Computed values

WSTe [P3m1] / PBE+D3(BJ) / mass density 9.256 g/cm^3 / mean nearest-neighbour distance 2.547 Å / unit-cell parameter a 3.316 Å / unit-cell edge length c 25.88 Å / mean bond length between the W site and its 6 nearest neighbours 2.572 Å
pyrite-type ZnSe₂, -1% uniaxial strain parallel to [110] / PBEsol / mass density 6.122 g/cm^3 / mean nearest-neighbour distance 2.455 Å / shortest center-to-vertex distance in the Zn coordination polyhedron 2.606 Å / longest Zn–neighbour distance in the first coordination sphere 2.635 Å / mean lateral strain ε_lat 0.297 %
In3AlGaN2P3 [Cm] / PBE / mass density 4.814 g/cm^3 / mean nearest-neighbour distance 2.181 Å / unit-cell parameter a 19.83 Å / b-axis length 3.805 Å / unit-cell edge length c 5.328 Å / ∠(a, c) of the conventional cell 105.2 °
SnPb₃TeSe₃ [Cm] / PBE / mass density 7.284 g/cm^3 / mean nearest-neighbour distance 2.975 Å / unit-cell parameter a 9.026 Å / b-axis length 8.903 Å / unit-cell edge length c 6.269 Å / ∠(a, c) of the conventional cell 90.28 °
body-centered cubic Mo / PBEsol / mass density 10.36 g/cm^3 / mean nearest-neighbour distance 2.714 Å / unit-cell parameter a 3.134 Å / mean bond length between the Mo site and its 8 nearest neighbours 2.714 Å [lab value: density = 10.2 g/cm³ (bc cubic, 293 K), a = 3.14 Å (bcc, 298 K)]
Ge3SiO8 [Cc] / PBE / mass density 5.561 g/cm^3 / mean nearest-neighbour distance 1.845 Å / unit-cell parameter a 5.711 Å / b-axis length 17.72 Å / unit-cell edge length c 5.257 Å / ∠(a, c) of the conventional cell 122.9 °
TiLi₂Al [Fm-3m] / PBEsol / mass density 2.545 g/cm^3 / mean nearest-neighbour distance 2.659 Å / unit-cell parameter a 6.141 Å / mean bond length between the Li site and its 8 nearest neighbours 2.659 Å
CaSn₂ZnO₄ [P4mm] / PBE+D3(BJ) / mass density 5.607 g/cm^3 / mean nearest-neighbour distance 2.154 Å / unit-cell parameter a 3.968 Å / unit-cell edge length c 7.652 Å / mean bond length between the Ca site and its 4 nearest neighbours 2.266 Å
ordered In₀.₅Ga₀.₅SbN₂ [Pm] / r2SCAN / mass density 6.075 g/cm^3 / mean nearest-neighbour distance 2.003 Å / unit-cell parameter a 5.200 Å / b-axis length 3.370 Å / unit-cell edge length c 7.819 Å / ∠(a, c) of the conventional cell 105.0 °
CdZnTe2 [P3m1] / PBE / mass density 5.475 g/cm^3 / mean nearest-neighbour distance 2.729 Å / unit-cell parameter a 4.510 Å / unit-cell edge length c 7.457 Å / mean bond length between the Te site and its 4 nearest neighbours 2.775 Å
ordered SrHf₀.₅Zr₀.₅O₃ [P4/mmm] / PBEsol / mass density 6.447 g/cm^3 / mean nearest-neighbour distance 2.223 Å / unit-cell parameter a 5.820 Å / unit-cell edge length c 4.114 Å / mean bond length between the Zr site and its 6 nearest neighbours 2.064 Å
Ga4Sn3Ge [I-42m] / PBEsol / mass density 6.836 g/cm^3 / mean nearest-neighbour distance 2.688 Å / unit-cell parameter a 7.574 Å / unit-cell edge length c 5.993 Å / mean bond length between the Ge site and its 10 nearest neighbours 3.116 Å